Calculations on PtLu$_{2}$ (space group Pnma) (r2SCAN structure, axes b < a < c) with HSE06 + Boltzmann transport with a constant mean free path (remark: the same calculation in r2SCAN missed its lab check; a component's sign depends on the scattering that is assumed; so anisotropic that a polycrystal's value can lie far from the mean) yield an ordinary Hall coefficient for B ∥ a and ω$_{cτ}$ ≪ 1 at 295 K (R$_{H}$ < 0 for electrons) of -0.320 ×10⁻¹⁰ m³/C, a 295 K ordinary Hall coeff. (low field, B along b, − for electrons, + for holes) of -2.72 ×10⁻¹⁰ m³/C, a 295 K low-field ordinary Hall coefficient (B along c, electrons negative, holes positive) of 1.31 ×10⁻¹⁰ m³/C and an ordinary ⟨R$_{H}$⟩ (295 K, B → 0, orientation average) of -0.575 ×10⁻¹⁰ m³/C.
Calculations on B2 TlLa (r2SCAN structure) with r²SCAN + Boltzmann transport with a constant relaxation time (remark: this method missed its lab check on Hall coefficients for a constant mean free path; the mean Hall coefficient's sign depends on the scattering that is assumed) yield a low-field Hall coefficient R$_{0}$ at T = 295 K of -10.7 ×10⁻¹⁰ m³/C.
With r²SCAN + SOC + Boltzmann transport with a constant mean free path, we obtain for Ir$_{2}$P (space group Fm$\bar{3}$m) (r2SCAN structure) (remark: the same calculation in r2SCAN missed its lab check; the lattice has imaginary phonons at 295 K in one or more functionals) a low-field Hall coefficient R$_{0}$ at T = 295 K of 2.33 ×10⁻¹⁰ m³/C.
With PBEsol + Boltzmann transport with a constant relaxation time, we obtain for ZnZr$_{5}$Sb$_{3}$ (space group P6$_{3}$/mcm) (r2SCAN structure) (remark: the same calculation in r2SCAN missed its lab check on Hall coefficients for a constant mean free path) an ordinary Hall coefficient for B ∥ a and ω$_{cτ}$ ≪ 1 at 295 K (R$_{H}$ < 0 for electrons) of 4.80 ×10⁻¹⁰ m³/C, a 295 K low-field ordinary Hall coefficient (B along c, electrons negative, holes positive) of -20.7 ×10⁻¹⁰ m³/C and an ordinary ⟨R$_{H}$⟩ (295 K, B → 0, orientation average) of -3.71 ×10⁻¹⁰ m³/C.
Calculations on Pd$_{5}$La (space group P6/mmm) (r2SCAN structure) with PBEsol + Boltzmann transport with a constant mean free path (remark: the same calculation in r2SCAN missed its lab check) yield an ordinary Hall coefficient for B ∥ a and ω$_{cτ}$ ≪ 1 at 295 K (R$_{H}$ < 0 for electrons) of 1.55 ×10⁻¹⁰ m³/C, a 295 K low-field ordinary Hall coefficient (B along c, electrons negative, holes positive) of 2.46 ×10⁻¹⁰ m³/C and an ordinary ⟨R$_{H}$⟩ (295 K, B → 0, orientation average) of 1.85 ×10⁻¹⁰ m³/C.
With HSE06 + Boltzmann transport with a constant mean free path, we obtain for δ-YH$_{2}$ (r2SCAN structure) (remark: the same calculation in r2SCAN missed its lab check) a low-field Hall coefficient R$_{0}$ at T = 295 K of 0.125 ×10⁻¹⁰ m³/C.
With PBEsol + Boltzmann transport with a constant relaxation time, we obtain for Hg (space group R$\bar{3}$m) (r2SCAN structure) (remark: the same calculation in r2SCAN missed its lab check on Hall coefficients for a constant mean free path; the lattice has imaginary phonons at 295 K in one or more functionals) an ordinary Hall coefficient for B ∥ a and ω$_{cτ}$ ≪ 1 at 295 K (R$_{H}$ < 0 for electrons) of -0.793 ×10⁻¹⁰ m³/C, a 295 K low-field ordinary Hall coefficient (B along c, electrons negative, holes positive) of -0.631 ×10⁻¹⁰ m³/C and an ordinary ⟨R$_{H}$⟩ (295 K, B → 0, orientation average) of -0.739 ×10⁻¹⁰ m³/C.
Calculations on Cu$_{2}$TlS$_{2}$ (space group I4/mmm) (r2SCAN structure) with r²SCAN + Boltzmann transport with a constant relaxation time (remark: this method missed its lab check on Hall coefficients for a constant mean free path; so anisotropic that a polycrystal's value can lie far from the mean) yield an ordinary Hall coefficient for B ∥ a and ω$_{cτ}$ ≪ 1 at 295 K (R$_{H}$ < 0 for electrons) of 2.05 ×10⁻¹⁰ m³/C, a 295 K low-field ordinary Hall coefficient (B along c, electrons negative, holes positive) of 2.28 ×10⁻¹⁰ m³/C and an ordinary ⟨R$_{H}$⟩ (295 K, B → 0, orientation average) of 2.12 ×10⁻¹⁰ m³/C.
Calculations on V$_{2}$CAs MAX phase (r2SCAN structure) with r²SCAN + SOC + Boltzmann transport with a constant relaxation time (remark: the same calculation in r2SCAN missed its lab check on Hall coefficients for a constant mean free path) yield an ordinary Hall coefficient for B ∥ a and ω$_{cτ}$ ≪ 1 at 295 K (R$_{H}$ < 0 for electrons) of -1.96 ×10⁻¹⁰ m³/C, a 295 K low-field ordinary Hall coefficient (B along c, electrons negative, holes positive) of -2.07 ×10⁻¹⁰ m³/C and an ordinary ⟨R$_{H}$⟩ (295 K, B → 0, orientation average) of -2.00 ×10⁻¹⁰ m³/C.
With r²SCAN + Boltzmann transport with a constant mean free path, we obtain for Nb3Si2 (space group P4/mbm) (r2SCAN structure) (remark: this method missed its lab check) an ordinary Hall coefficient for B ∥ a and ω$_{cτ}$ ≪ 1 at 295 K (R$_{H}$ < 0 for electrons) of -1.59 ×10⁻¹⁰ m³/C, a 295 K low-field ordinary Hall coefficient (B along c, electrons negative, holes positive) of -3.78 ×10⁻¹⁰ m³/C and an ordinary ⟨R$_{H}$⟩ (295 K, B → 0, orientation average) of -2.32 ×10⁻¹⁰ m³/C.
Calculations on hexagonal NiMg$_{2}$ (r2SCAN structure) with PBEsol + Boltzmann transport with a constant mean free path (remark: the same calculation in r2SCAN missed its lab check; the mean Hall coefficient's sign depends on the scattering that is assumed) yield an ordinary Hall coefficient for B ∥ a and ω$_{cτ}$ ≪ 1 at 295 K (R$_{H}$ < 0 for electrons) of -1.04 ×10⁻¹⁰ m³/C, a 295 K low-field ordinary Hall coefficient (B along c, electrons negative, holes positive) of -2.53 ×10⁻¹⁰ m³/C and an ordinary ⟨R$_{H}$⟩ (295 K, B → 0, orientation average) of -1.54 ×10⁻¹⁰ m³/C.
Calculations on In$_{2}$IrLa (space group Cmcm) (r2SCAN structure, axes a < c < b) with r²SCAN + SOC + Boltzmann transport with a constant relaxation time (remark: the same calculation in r2SCAN missed its lab check on Hall coefficients for a constant mean free path; the mean Hall coefficient's sign depends on the scattering that is assumed) yield an ordinary Hall coefficient for B ∥ a and ω$_{cτ}$ ≪ 1 at 295 K (R$_{H}$ < 0 for electrons) of -4.41 ×10⁻¹⁰ m³/C, a 295 K ordinary Hall coeff. (low field, B along b, − for electrons, + for holes) of 1.56 ×10⁻¹⁰ m³/C, a 295 K low-field ordinary Hall coefficient (B along c, electrons negative, holes positive) of -0.161 ×10⁻¹⁰ m³/C and an ordinary ⟨R$_{H}$⟩ (295 K, B → 0, orientation average) of -1.00 ×10⁻¹⁰ m³/C.
Calculations on RhHfGe (space group P$\bar{6}$2m) (r2SCAN structure) with LAK + Boltzmann transport with a constant mean free path (remark: the same calculation in r2SCAN missed its lab check) yield an ordinary Hall coefficient for B ∥ a and ω$_{cτ}$ ≪ 1 at 295 K (R$_{H}$ < 0 for electrons) of 2.13 ×10⁻¹⁰ m³/C, a 295 K low-field ordinary Hall coefficient (B along c, electrons negative, holes positive) of 8.29 ×10⁻¹⁰ m³/C and an ordinary ⟨R$_{H}$⟩ (295 K, B → 0, orientation average) of 4.18 ×10⁻¹⁰ m³/C.
With r²SCAN + SOC + Boltzmann transport with a constant relaxation time, we obtain for filled skutterudite Pt$_{4}$BaGe$_{12}$ (r2SCAN structure) (remark: the same calculation in r2SCAN missed its lab check on Hall coefficients for a constant mean free path) a low-field Hall coefficient R$_{0}$ at T = 295 K of 1.07 ×10⁻¹⁰ m³/C.
Calculations on Ni$_{5}$LaP$_{3}$ (space group Cmcm) (r2SCAN structure, axes a < c < b) with r²SCAN + Boltzmann transport with a constant mean free path (remark: this method missed its lab check) yield an ordinary Hall coefficient for B ∥ a and ω$_{cτ}$ ≪ 1 at 295 K (R$_{H}$ < 0 for electrons) of 1.95 ×10⁻¹⁰ m³/C, a 295 K ordinary Hall coeff. (low field, B along b, − for electrons, + for holes) of 0.475 ×10⁻¹⁰ m³/C, a 295 K low-field ordinary Hall coefficient (B along c, electrons negative, holes positive) of 2.30 ×10⁻¹⁰ m³/C and an ordinary ⟨R$_{H}$⟩ (295 K, B → 0, orientation average) of 1.57 ×10⁻¹⁰ m³/C.
With r²SCAN + Boltzmann transport with a constant relaxation time, we obtain for L12 LaTl3 (space group Pm-3m) (r2SCAN structure) (remark: this method missed its lab check on Hall coefficients for a constant mean free path; the mean Hall coefficient's sign depends on the scattering that is assumed) a low-field Hall coefficient R$_{0}$ at T = 295 K of -3.25 ×10⁻¹⁰ m³/C.
With r²SCAN + Boltzmann transport with a constant relaxation time, we obtain for BiCuCa (space group P6$_{3}$/mmc) (r2SCAN structure) (remark: this method missed its lab check on Hall coefficients for a constant mean free path; without dispersion, so weakly bound layers or chains may lie too far apart; its Fermi surface is small, so slight doping could change this greatly; it has a gap, or nearly one, in some functional, so may be no metal; the mean Hall coefficient's sign depends on the scattering that is assumed; so anisotropic that a polycrystal's value can lie far from the mean) an ordinary Hall coefficient for B ∥ a and ω$_{cτ}$ ≪ 1 at 295 K (R$_{H}$ < 0 for electrons) of 814 ×10⁻¹⁰ m³/C, a 295 K low-field ordinary Hall coefficient (B along c, electrons negative, holes positive) of 2700 ×10⁻¹⁰ m³/C and an ordinary ⟨R$_{H}$⟩ (295 K, B → 0, orientation average) of 1440 ×10⁻¹⁰ m³/C.
Calculations on SnCuLa (space group P6$_{3}$/mmc) (r2SCAN structure) with HSE06 + Boltzmann transport with a constant relaxation time (remark: the same calculation in r2SCAN missed its lab check on Hall coefficients for a constant mean free path; the mean Hall coefficient's sign depends on the scattering that is assumed; so anisotropic that a polycrystal's value can lie far from the mean) yield an ordinary Hall coefficient for B ∥ a and ω$_{cτ}$ ≪ 1 at 295 K (R$_{H}$ < 0 for electrons) of 18.5 ×10⁻¹⁰ m³/C, a 295 K low-field ordinary Hall coefficient (B along c, electrons negative, holes positive) of 25.6 ×10⁻¹⁰ m³/C and an ordinary ⟨R$_{H}$⟩ (295 K, B → 0, orientation average) of 20.9 ×10⁻¹⁰ m³/C.
Calculations on Pd$_{3}$La$_{7}$ (space group P6$_{3}$mc) (r2SCAN structure) with r²SCAN + Boltzmann transport with a constant mean free path (remark: this method missed its lab check; the bands' parts of the mean Hall coefficient nearly cancel, so unequal scattering could change even its sign) yield an ordinary Hall coefficient for B ∥ a and ω$_{cτ}$ ≪ 1 at 295 K (R$_{H}$ < 0 for electrons) of 2.37 ×10⁻¹⁰ m³/C, a 295 K low-field ordinary Hall coefficient (B along c, electrons negative, holes positive) of -14.8 ×10⁻¹⁰ m³/C and an ordinary ⟨R$_{H}$⟩ (295 K, B → 0, orientation average) of -3.36 ×10⁻¹⁰ m³/C.
Calculations on CoSb2 (space group Pnnm) (r2SCAN structure, axes c < a < b) with LAK + Boltzmann transport with a constant mean free path (remark: the same calculation in r2SCAN missed its lab check; a component's sign depends on the scattering that is assumed; so anisotropic that a polycrystal's value can lie far from the mean) yield an ordinary Hall coefficient for B ∥ a and ω$_{cτ}$ ≪ 1 at 295 K (R$_{H}$ < 0 for electrons) of 1.08 ×10⁻¹⁰ m³/C, a 295 K ordinary Hall coeff. (low field, B along b, − for electrons, + for holes) of 1.22 ×10⁻¹⁰ m³/C, a 295 K low-field ordinary Hall coefficient (B along c, electrons negative, holes positive) of 22.6 ×10⁻¹⁰ m³/C and an ordinary ⟨R$_{H}$⟩ (295 K, B → 0, orientation average) of 8.30 ×10⁻¹⁰ m³/C.
With PBEsol + Boltzmann transport with a constant mean free path, we obtain for V$_{2}$C (space group Pbcn) (r2SCAN structure, axes a < c < b) (remark: the same calculation in r2SCAN missed its lab check) an ordinary Hall coefficient for B ∥ a and ω$_{cτ}$ ≪ 1 at 295 K (R$_{H}$ < 0 for electrons) of 7.35 ×10⁻¹⁰ m³/C, a 295 K ordinary Hall coeff. (low field, B along b, − for electrons, + for holes) of 2.53 ×10⁻¹⁰ m³/C, a 295 K low-field ordinary Hall coefficient (B along c, electrons negative, holes positive) of 4.54 ×10⁻¹⁰ m³/C and an ordinary ⟨R$_{H}$⟩ (295 K, B → 0, orientation average) of 4.81 ×10⁻¹⁰ m³/C.
With r²SCAN + Boltzmann transport with a constant relaxation time, we obtain for Pd2PbBi (space group Cm) (r2SCAN structure, axes c < a < b) (remark: this method missed its lab check on Hall coefficients for a constant mean free path; the mean Hall coefficient's sign depends on the scattering that is assumed) an ordinary ⟨R$_{H}$⟩ (295 K, B → 0, orientation average) of -0.468 ×10⁻¹⁰ m³/C.
Calculations on OsSc$_{3}$C$_{4}$ (space group Immm) (r2SCAN structure, axes a < b < c) with HSE06 + Boltzmann transport with a constant relaxation time (remark: the same calculation in r2SCAN missed its lab check on Hall coefficients for a constant mean free path; the mean Hall coefficient's sign depends on the scattering that is assumed; so anisotropic that a polycrystal's value can lie far from the mean) yield an ordinary Hall coefficient for B ∥ a and ω$_{cτ}$ ≪ 1 at 295 K (R$_{H}$ < 0 for electrons) of -3.63 ×10⁻¹⁰ m³/C, a 295 K ordinary Hall coeff. (low field, B along b, − for electrons, + for holes) of 5.87 ×10⁻¹⁰ m³/C, a 295 K low-field ordinary Hall coefficient (B along c, electrons negative, holes positive) of -1.45 ×10⁻¹⁰ m³/C and an ordinary ⟨R$_{H}$⟩ (295 K, B → 0, orientation average) of 0.263 ×10⁻¹⁰ m³/C.
With LAK + Boltzmann transport with a constant mean free path, we obtain for Rh$_{6}$LaGe$_{4}$ (space group P$\bar{6}$m2) (r2SCAN structure) (remark: the same calculation in r2SCAN missed its lab check) an ordinary Hall coefficient for B ∥ a and ω$_{cτ}$ ≪ 1 at 295 K (R$_{H}$ < 0 for electrons) of 4.39 ×10⁻¹⁰ m³/C, a 295 K low-field ordinary Hall coefficient (B along c, electrons negative, holes positive) of -10.1 ×10⁻¹⁰ m³/C and an ordinary ⟨R$_{H}$⟩ (295 K, B → 0, orientation average) of -0.439 ×10⁻¹⁰ m³/C.
Calculations on orthorhombic MoGe$_{2}$ (r2SCAN structure, axes b < a < c) with HSE06 + Boltzmann transport with a constant mean free path (remark: the same calculation in r2SCAN missed its lab check; its Fermi surface is small, so slight doping could change this greatly; a component's sign depends on the scattering that is assumed) yield an ordinary Hall coefficient for B ∥ a and ω$_{cτ}$ ≪ 1 at 295 K (R$_{H}$ < 0 for electrons) of 77.9 ×10⁻¹⁰ m³/C, a 295 K ordinary Hall coeff. (low field, B along b, − for electrons, + for holes) of -68.6 ×10⁻¹⁰ m³/C, a 295 K low-field ordinary Hall coefficient (B along c, electrons negative, holes positive) of -44.2 ×10⁻¹⁰ m³/C and an ordinary ⟨R$_{H}$⟩ (295 K, B → 0, orientation average) of -11.7 ×10⁻¹⁰ m³/C.
With r²SCAN + Boltzmann transport with a constant relaxation time, we obtain for nickelphosphide (Ni$_{3}$P) (r2SCAN structure) (remark: this method missed its lab check on Hall coefficients for a constant mean free path; so anisotropic that a polycrystal's value can lie far from the mean) an ordinary Hall coefficient for B ∥ a and ω$_{cτ}$ ≪ 1 at 295 K (R$_{H}$ < 0 for electrons) of -0.397 ×10⁻¹⁰ m³/C, a 295 K low-field ordinary Hall coefficient (B along c, electrons negative, holes positive) of 7.60 ×10⁻¹⁰ m³/C and an ordinary ⟨R$_{H}$⟩ (295 K, B → 0, orientation average) of 2.27 ×10⁻¹⁰ m³/C.
Calculations on LaB$_{2}$C$_{2}$ (space group P4/mbm) (r2SCAN structure) with r²SCAN + SOC + Boltzmann transport with a constant mean free path (remark: the same calculation in r2SCAN missed its lab check) yield an ordinary Hall coefficient for B ∥ a and ω$_{cτ}$ ≪ 1 at 295 K (R$_{H}$ < 0 for electrons) of -3.02 ×10⁻¹⁰ m³/C, a 295 K low-field ordinary Hall coefficient (B along c, electrons negative, holes positive) of -3.24 ×10⁻¹⁰ m³/C and an ordinary ⟨R$_{H}$⟩ (295 K, B → 0, orientation average) of -3.09 ×10⁻¹⁰ m³/C.
Calculations on TlPd$_{3}$H (space group Pm$\bar{3}$m) (r2SCAN structure) with PBEsol + Boltzmann transport with a constant mean free path (remark: the same calculation in r2SCAN missed its lab check; the mean Hall coefficient's sign depends on the scattering that is assumed) yield a low-field Hall coefficient R$_{0}$ at T = 295 K of 2.56 ×10⁻¹⁰ m³/C.
With PBEsol + Boltzmann transport with a constant mean free path, we obtain for ZrGe2 (space group Cmcm) (r2SCAN structure, axes c < a < b) (remark: the same calculation in r2SCAN missed its lab check; so anisotropic that a polycrystal's value can lie far from the mean) an ordinary Hall coefficient for B ∥ a and ω$_{cτ}$ ≪ 1 at 295 K (R$_{H}$ < 0 for electrons) of -27.8 ×10⁻¹⁰ m³/C, a 295 K ordinary Hall coeff. (low field, B along b, − for electrons, + for holes) of -4.28 ×10⁻¹⁰ m³/C, a 295 K low-field ordinary Hall coefficient (B along c, electrons negative, holes positive) of -29.2 ×10⁻¹⁰ m³/C and an ordinary ⟨R$_{H}$⟩ (295 K, B → 0, orientation average) of -20.4 ×10⁻¹⁰ m³/C.
Calculations on Bi$_{8}$Pt$_{5}$I$_{3}$ (space group C2/m) (r2SCAN structure, axes b < c < a) with LAK + Boltzmann transport with a constant mean free path (remark: the same calculation in r2SCAN missed its lab check; without dispersion, so weakly bound layers or chains may lie too far apart; so anisotropic that a polycrystal's value can lie far from the mean) yield an ordinary ⟨R$_{H}$⟩ (295 K, B → 0, orientation average) of 23.2 ×10⁻¹⁰ m³/C.
Calculations on Tl$_{5}$Sr$_{3}$ (space group Cmcm) (r2SCAN structure, axes b < a < c) with HSE06 + Boltzmann transport with a constant relaxation time (remark: the same calculation in r2SCAN missed its lab check on Hall coefficients for a constant mean free path; a component's sign depends on the scattering that is assumed) yield an ordinary Hall coefficient for B ∥ a and ω$_{cτ}$ ≪ 1 at 295 K (R$_{H}$ < 0 for electrons) of -2.96 ×10⁻¹⁰ m³/C, a 295 K ordinary Hall coeff. (low field, B along b, − for electrons, + for holes) of -3.24 ×10⁻¹⁰ m³/C, a 295 K low-field ordinary Hall coefficient (B along c, electrons negative, holes positive) of -1.20 ×10⁻¹⁰ m³/C and an ordinary ⟨R$_{H}$⟩ (295 K, B → 0, orientation average) of -2.47 ×10⁻¹⁰ m³/C.
With LAK + Boltzmann transport with a constant relaxation time, we obtain for ScGe$_{2}$ (space group Cmcm) (r2SCAN structure, axes c < a < b) (remark: the same calculation in r2SCAN missed its lab check on Hall coefficients for a constant mean free path; a component's sign depends on the scattering that is assumed; so anisotropic that a polycrystal's value can lie far from the mean) an ordinary Hall coefficient for B ∥ a and ω$_{cτ}$ ≪ 1 at 295 K (R$_{H}$ < 0 for electrons) of 0.202 ×10⁻¹⁰ m³/C, a 295 K ordinary Hall coeff. (low field, B along b, − for electrons, + for holes) of -0.314 ×10⁻¹⁰ m³/C, a 295 K low-field ordinary Hall coefficient (B along c, electrons negative, holes positive) of 1.69 ×10⁻¹⁰ m³/C and an ordinary ⟨R$_{H}$⟩ (295 K, B → 0, orientation average) of 0.525 ×10⁻¹⁰ m³/C.